Simulation summary

In experiments on unstrained Si3N4 (amorphous), the band gap is 5.0 eV (298 K). Within HSE06@PBE, beta-Si3N4 (uniaxially strained by -2.4% along [0001]) is found to have a theoretical energy gap of 5.9 eV.

As measured, AsS (realgar, P21/c) has a band gap of 2.5 eV. Within r²SCAN0, AsS in C2/c is found to have a theoretical energy gap of 2.9 eV.